ferroelectric orthorhombic HfO2, silicon-on-hafnium substitution, most stable configuration of each charge state; HSE06 (remark: not checked against measurements); ΔE^f (q = 0, hydrostatic, ΔV/V_0 = -1.5%): -73 meV; ΔE^f (q = 0, hydrostatic, ΔV/V_0 = +1.5%): 34 meV; strain-induced shift in formation energy under -2% in-plane biaxial strain on (001), charge state q = 0: -158 meV; strain-induced shift in formation energy under +2% in-plane biaxial strain on (001), charge state q = 0: -153 meV; formation energy relative to the unstrained crystal at -1% strain under [100] uniaxial stress, defect charge 0: 67 meV; formation energy relative to the unstrained crystal at +1% strain under [100] uniaxial stress, defect charge 0: -97 meV
a 2-atom Ni cluster on bare α-Al2O3(0001), lowest flat-lying form; r2SCAN+rVV10 (remark: the flat form isn't level); minimum Ni-Ni interatomic distance in the cluster: 2.19 Å; d_min(O_surf): 1.99 Å; Σq_Bader over the cluster atoms: -0.02 e; total Hirshfeld spin moment of the cluster: 2.0 μ_B; adhesion energy relative to the free cluster frozen in its supported geometry (positive = bound): 3.35 eV
the gas-phase dissociative electron attachment e⁻ + Si(NHtBu) → Si⁻ + NHtBu; CCSD(T)//ωB97X-D3(BJ) (remark: not checked against measurements); thermodynamic threshold (T = 0 K): 2.77 eV
*CH3F → *CH3 + *F on the Ni/Si-terminated NiSi(111) facet; harmonic transition-state theory on optB88-vdW//rev-vdW-DF2 (remark: the same calculation in rev-vdW-DF2 missed its lab check on barriers; a structure isn't fully relaxed); log10 of the forward rate constant in s⁻¹ at 200 °C: 8.5; log10 of the forward rate constant in s⁻¹ at 300 °C: 9.1; log10 of the forward rate constant in s⁻¹ at 400 °C: 9.6; base-10 logarithm of the per-site reverse rate constant in s⁻¹ at 300 °C and unit coverages: -16.9; log10 of the reactive uptake coefficient per gas-surface collision at T = 300 °C: -2.7
IrCl(CO)3* + SiCl3* → Ir(CO)3* + SiCl4* on the Si-terminated IrSi(011) surface (b < a < c); RPBE//rev-vdW-DF2 (remark: the surface itself rearranges; only an estimate, as no saddle converged); reaction barrier referenced to the separately adsorbed reactants: 1.82 eV
oxygen vacancy (V_O) in amorphous indium gallium zinc oxide with In:Ga:Zn = 2:3:1, 174-atom supercell, sample 7, E_F at the CBM, referenced to ½O2; r²SCAN (remark: a learned potential made the glass; not checked against measurements); formation energy of the energetically most favourable site, charge +2: 1.87 eV; formation energy of the energetically most favourable site, charge 0: 2.79 eV
sublimation Zn2(C6H14NO)2(Et)2(s) → Zn2(C6H14NO)2(Et)2(g) (C6H14NO has SMILES CC([O-])CCN(C)C), molecular solid, space group: P-1, formula units per primitive cell: 2; r2SCAN+rVV10//rev-vdW-DF2 (remark: the same calculation in rev-vdW-DF2 missed its lab check on differences between like compounds; the volume may be wrong, to judge by measurements); ΔE_sub (static, no vibrations): 143.7 kJ/mol; ΔH_subl at T = 298 K: 139.9 kJ/mol
silicon substituted on the hafnium site at the 180° domain wall on (010) in ferroelectric Pca2_1 HfO2, with the tetragonal pattern reversed and the polar layers in register, which is locally Pbca, at +1% biaxial strain across the polar axis, charge 0, defect at (0, 0, 0) of the non-polar parent's cell, one defect per 53 Å² of wall, wall moving with oxygen crossing the cation plane; r2SCAN on r2SCAN+rVV10 geometries (remark: not checked against measurements); domain-wall propagation barrier in the absence of the defect, at equal wall area: 0.898 eV
O vacancy in the vicinity of the a-InGaZnO4/a-SiO2 interface, layer: amorphous SiO2, distance from interface 2: 3.0 Å, bonded atoms: 2 Si; HSE06 (remark: one site in one model; one charge is only metastable; not converged with the cell's size; this method missed its lab check); +2/+1 trap level above the valence band edge of amorphous InGaZnO4: 5.83 eV; trap depth below the conduction band of amorphous InGaZnO4, +2/+1 transition: -3.20 eV; +2/+1 trap level above the valence band edge of amorphous SiO2: 6.79 eV; trap depth below the conduction band of amorphous SiO2, +2/+1 transition: 0.69 eV; +2/0 trap level above the valence band edge of amorphous InGaZnO4: 4.15 eV; trap depth below the conduction band of amorphous InGaZnO4, +2/0 transition: -1.53 eV
ZnInGaO4 (space group R3m, #160), erbium-on-indium substitution, ordered model, q = 0, defect density 1e20 cm⁻³, orientational average; r2SCAN + T-matrix and Boltzmann transport (remark: this method missed its lab check; the real, disordered material conducts heat much less well); phonon thermal conductivity at 300 K with the defect's mass mismatch but unchanged force constants: 23.6 W m⁻¹ K⁻¹; κ_L (300 K, defect IFC perturbation only): 24.1 W m⁻¹ K⁻¹
an isolated pair of neutral Tc and Ag atoms, lowest electronic state found, spin-unrestricted; scalar-relativistic r2SCAN; number of unpaired electrons (n_α − n_β) at r = 2.4 Å: 4
2H-WS2, complex formed by a nitrogen-on-sulfur substitution and a nitrogen-on-sulfur substitution, 2H, expt. lattice, 0 charge state; r²SCAN (remark: such values missed their lab check, which had only other elements); initial-state S 2p core-level binding energy shift relative to the pristine crystal for an atom 3.7 Å from the defect center: -0.12 eV; mean initial-state S 2p binding energy shift of 2 atoms at 4.1 Å from the defect centre, relative to the pristine crystal: -0.09 eV; mean initial-state S 2p binding energy shift of 2 atoms at 4.2 Å from the defect centre, relative to the pristine crystal: -0.11 eV; initial-state S 2p core-level binding energy shift relative to the pristine crystal for an atom 4.7 Å from the defect center: -0.08 eV; initial-state S 2p core-level binding energy shift relative to the pristine crystal for an atom 4.9 Å from the defect center: -0.11 eV
gas-phase oxidative addition Rh(EtCp) + NH3 → RhH(EtCp)(NH2); ωB97X-D3(BJ); N···H distance for the cleaved bond in the product: 2.32 Å; Mayer bond index for the cleaved N-H bond in the product: 0.06; r(Rh–N) for the bond formed in the product: 1.88 Å; MBO of the newly formed Rh–N bond in the product: 1.01; r(Rh–H) for the bond formed in the product: 1.57 Å; MBO of the newly formed Rh–H bond in the product: 0.89
bare W(110), reaction [C4H7O]* + Hf(OtBu)4 → OtBu* + [C4H7O]Hf(OtBu)3* (Hf(OtBu)4 = tetrakis(tert-butoxo)hafnium) at a full inhibitor layer of butanal (bound by butanal → C4H7O* + ½ H2; 4.0 per nm²), 1.48 nm² cell, gas at 10 Pa; transition-state theory on rev-vdW-DF2//r2SCAN+rVV10 (remark: not checked against measurements; from a constrained structure, not a true saddle; the final products' energy is unknown; with estimated vibrations); log10 of the net rate per site in s⁻¹ at 150 °C, for this reaction in the absence of competing ones: -58.3; log10 of the net rate per site in s⁻¹ at 250 °C, for this reaction in the absence of competing ones: -48.6; log10 of the net rate per site in s⁻¹ at 350 °C, for this reaction in the absence of competing ones: -41.9
a-SiO2 slab with 4.1 surface OH per nm², aniline adsorbed, simulation cell cross-section 1.45 nm²; transition-state theory on HSE06-D3(BJ)//r2SCAN+rVV10 (remark: not checked against measurements; one patch of a glass that a learned potential made; the slab has a lower form); Arrhenius activation energy of molecular desorption at 250 °C: 1.06 eV; 150 °C rate constant for desorption as the intact molecule, as log10(k/s⁻¹): 4.7; 250 °C rate constant for desorption as the intact molecule, as log10(k/s⁻¹): 7.2; 350 °C rate constant for desorption as the intact molecule, as log10(k/s⁻¹): 8.8; 450 °C rate constant for desorption as the intact molecule, as log10(k/s⁻¹): 9.9
Cu (space group Fm-3m, #225), unsupported 1.14-nm-thick nanosheet with (110) faces, made, 9 atomic layers thick, [1-10] transport direction, T = 300 K; RPBE on rescaled r2SCAN geometries (remark: not checked against measurements); ballistic electrical conductance per unit width with a rigid -0.2 eV shift of the Fermi level: 16.9 G₀/nm; ballistic electrical conductance per unit width with a rigid -0.1 eV shift of the Fermi level: 17.2 G₀/nm; ballistic electrical conductance per unit width with a rigid +0.1 eV shift of the Fermi level: 17.2 G₀/nm; ballistic electrical conductance per unit width with a rigid +0.2 eV shift of the Fermi level: 17.2 G₀/nm
otherwise hydrogen-covered silicon (110) face, band of the Si-H stretch of SiH bonded to three Si (2 modes per cell) at the reacting site after the step SiH2Cl2(g) → SiH2Cl* + Cl* (at two bonded surface atoms (bare Si and bare Si)), supercell cross-section 1.3 nm²; r2SCAN+rVV10 (remark: the product may have lower forms); mean length of the bonds involved in the stretch: 1.490 Å; Cartesian IFC between the bonded atoms in the bond direction: 16.2 eV/Å²
Si4O5N2 on (001) silicon, Si dangling bond (backed by three Si, a model of the Pb1 centre) with added Cl near the interface, at a depth of 1.1 Å in the Si from interface 2; r²SCAN (remark: one site in one model; shallow levels aren't counted; a lower structure may be missing); stable charge state throughout the Si band gap: 0.00 e
Al/V co-substituted anatase TiO2 with 1 Al and 1 V on the Ti sublattice per 16 f.u., lowest-energy configuration found, zero stress, space group P1, axes of the ideal anatase cell with a ≤ b; PBEsol (remark: not checked against measurements; the cell is polar, so this may be a frozen ferroelectric's response; includes local shifts around the defects); ionic polarization P_ion (nominal charges): 3.9 μC cm⁻²
gaseous SF5, name: sulfur pentafluoride; CCSD(T)//ωB97X-D3(BJ); adiabatic IP: 9.55 eV; adiabatic electron affinity EA_ad: 4.01 eV
ring-opening reaction of cyclo[C(CH3)(O)CHCHCHCH]* to adsorbed CH3C(O)CHCHCHCH over Rh(211); rev-vdW-DF2 (remark: this method missed its lab check); E_a from the adsorbed reactant: 0.80 eV
zinc-blende Si0.5Ge0.5 (space group F-43m, #216), missing silicon atom, an ordered alloy, charge -1, spin 3/2, about Td symmetry, nucleus: Si with 4 Ge at 2.40 to 2.42 Å, 2.42 Å from the atom with the most spin, mean of 12 alike; HSE06; integrated spin magnetization in the atom's Voronoi volume: 0.055 electrons; s-orbital spin population in the atom's PAW sphere: 0.003 electrons; spin-up minus spin-down p occupation in the atom's PAW sphere: 0.015 electrons; atomic d spin population ρ_d (PAW sphere): 0.003 electrons
(0001)-oriented β-Si3N4 with 6.0 NH2 and 6.0 NH surface species per nm², band of the rock of CH3 bonded to N (the highest in wavenumber of 4 such; 2 modes per cell) at the reacting site after the step N-H* + HfCp(NMe2)3 → N-Hf(C5H5)(NMe2)2* + HNMe2, supercell cross-section 1.5 nm²; r2SCAN+rVV10 (remark: such values missed their lab check in r2SCAN+rVV10; the product may have lower forms); mean harmonic wavenumber weighted by IR intensity: 1265 cm⁻¹
gaseous AlF3(C2H4), name: (ethylene)trifluoroaluminium; ωB97M-V//ωB97X-D3(BJ) (remark: not checked against measurements); ionisation energy (vertical): 12.39 eV; adiabatic ionisation energy (cation relaxes to weakly associated fragments): 10.53 eV; adiabatic electron affinity EA_ad (anion undergoes rearrangement): 1.35 eV; vertical detachment energy of the rearranged anion: 2.73 eV
Al (space group Fm-3m), Ti-B pair (Ti on Al's site and interstitial B), 108-site supercell, 2.18 Å apart, sharing 4 host neighbours, B beside 5 Al; RPBE on rescaled r2SCAN geometries (remark: not checked against measurements; takes r2SCAN's k-mesh correction, which is too large for this functional; the interaction reaches far, so further shells and periodic images may matter); binding energy (positive for attraction): 0.231 eV
amorphous In-Ga oxide (In:Ga = 1:5), O atom (bonded to 3 Ga at 1.85 to 1.91 Å), defect-free, quenched sample 1; LAK on r2SCAN geometries (remark: such values missed their lab check; a learned potential made the glass); oxygen-17 quadrupolar coupling C_Q: 5.16 MHz
gaseous Mo(NH3)⁻, sextet, anion of: amminemolybdenum; B2GP-PLYP-D3(BJ)//ωB97X-D3(BJ) (remark: the quartet is spin-contaminated, so the true gap may differ much; spin-contaminated; the ion is at best metastable); ΔE_el(sextet → quartet): 0.50 eV
clean molybdenum (110) surface, reaction Mo(PhEt)2 → C16H19Mo* + H* (by C-H scission; Mo(PhEt)2 = bis(ethylbenzene)molybdenum) at a full inhibitor layer of butanethiol (bound by BuSH → C4H9S* + ½ H2; 5.9 per nm²), less one molecule per cell,, simulation cell cross-section 1.54 nm²; rev-vdW-DF2//r2SCAN+rVV10 (remark: not checked against measurements; a structure isn't fully relaxed; an unconfirmed saddle); apparent activation energy relative to the separated reactants: 1.44 eV; change in transition-state energy on inhibition, inhibited minus uninhibited, most favourable site on each surface: 4.52 eV
loss of one I atom from adsorbed AlClI3 to the surface, forming AlClI2* and I*, on Al-terminated Al3Ta(110); rev-vdW-DF2 (remark: this method missed its lab check; a bond is so stretched that an adsorbate may be little more than its pieces); E_a from the adsorbed reactant: 0.03 eV
a free-standing (111) film of 3 cation layers cut from polar orthorhombic (Pca21) ZrO2, polar axis c, bare; r2SCAN+rVV10 (remark: not checked against measurements; includes the effect of the field from its faces' net charge); slab energy in excess of the bulk crystal divided by the total area of both surfaces: 1.521 J/m2; E − E(bulk monoclinic P21/c): 758.9 meV per cation
GB diffusion of Pd in the Σ5 (310)[001] symmetric tilt GB of fcc Au; RPBE (remark: the same calculation in r2SCAN missed its lab check; may depend on the cell's width); segregation energy relative to the most stable site in bulk Au (negative = favourable): 0.03 eV
O vacancy in the vicinity of the a-SiO2/a-Hf0.5Zr0.5O2 interface, at a depth of 2.7 Å in amorphous Hf0.5Zr0.5O2 from interface 1, with 2 Hf and 1 Zr nearest neighbors, E_F = E_VBM of a-Hf0.5Zr0.5O2, relative to molecular O2; r²SCAN (remark: one site in one model; includes a wider rearrangement of the stack; not converged with the cell's size; not checked against measurements); E_form(q = +1): 2.95 eV